First-principles data

[r2SCAN+rVV10] C8H24N2O4S in P42/nmc: elastic tensor component C11 = 29.3 GPa, elastic tensor component C12 = 13.0 GPa, elastic tensor component C13 = 14.8 GPa, elastic tensor component C33 = 33.5 GPa, elastic tensor component C44 = 6.9 GPa, elastic tensor component C66 = 8.6 GPa
[r2SCAN+rVV10] C10H14Cl6N4Sn in P-1: electron DOS effective mass = 2.1 m_0, effective density of states at the conduction band edge at room temperature = 7.5e+19 cm^-3, gap to the next-higher conduction band = 1.03 eV, hole effective mass = 16 m_0, mh* (DOS) = 10 m_0, effective DOS Nv (T = 300 K) = 8.4e+20 cm^-3
[r²SCAN] AgGaAl2 in C2/c: reflection dip wavelength λ_dip = 500 nm, reflectance at the dip minimum = 77 %
[r2SCAN+rVV10] C5H12Br3Cu2N in P-1: electron DOS effective mass = 0.77 m_0, effective density of states at the conduction band edge at room temperature = 1.7e+19 cm^-3, gap to the next-higher conduction band = 1.18 eV, hole effective mass = 15 m_0, mh* (DOS) = 12 m_0, effective DOS Nv (T = 300 K) = 1e+21 cm^-3
[r²SCAN] La8CoRhPd2 in P2/m: Vzz(Pd) = -16.8 ×10²¹ V/m², EFG asymmetry parameter η at the Pd site = 0.45, Pd NQCC (absolute value) = 268 MHz, position of the highest-frequency peak in the palladium NQR spectrum = 77.6 MHz
[r²SCAN] Sr2IrAuN in P4/mmm: 4d-projected local density of states at the Fermi level per eV per strontium atom = 0.44, 5d-projected local density of states at the Fermi level per eV per iridium atom = 0.35, 5d-projected local density of states at the Fermi level per eV per gold atom = 0.031, 2p-projected local density of states at the Fermi level per eV per nitrogen atom = 0.18
[r²SCAN] VAlGe in P3212 (remark: metallic, and in good metals electrons carry most of the heat): bulk-to-shear modulus ratio = 1.45, longitudinal speed of sound = 6.32 km s⁻¹, transverse speed of sound = 3.79 km s⁻¹, average sound velocity = 4.19 km s⁻¹, Debye temperature (ΘD) = 511 K, minimum phonon thermal conductivity = 1.3 W/(m K)
[r²SCAN] Hf2ZrSn in P4/mmm: 5p orbital population per Sn atom (occupied states) = 3.1, centre of gravity of the occupied Sn 5p states with respect to the Fermi energy = -3.26 eV